Q: What does r2SCAN+rVV10 give for Li$_2$LaPaTe$_4$ (space group P2/m, #10)?
A: The mean atomic volume is 30.1 Å³/atom.

Q: What does r2SCAN+rVV10 give for monoclinic IrBa3Cl2 (space group C2/m, monoclinic)?
A: The nearest-neighbour Ba–Ir distance is 3.02 Å and the nearest-neighbour Ba–Cl distance is 3.20 Å.